First-principles data

We ran DFT-PBEsol on TaW3N4 (Amm2) and found that its room-temperature resistivity is 30 μΩ-cm.
When ScPd2Au (P4/mmm) is calculated with PET-OMat-S (machine-learned potential), the cell volume per atom is 17 A^3/atom.
When CdHg3Te4 (R3m) (at 1 GPa) is calculated with DFT-PBEsol, the lowest optical phonon frequency at Γ (imaginary shown as negative) is 17.30 cm-1.
We ran DFT-PBEsol on ordered HgBeS0.5Se1.5 (P3m1) (at the lattice parameters of Cd2Be2SSe3) (remark: without LO-TO splitting) and found that its highest Γ-point phonon frequency is 606 cm-1.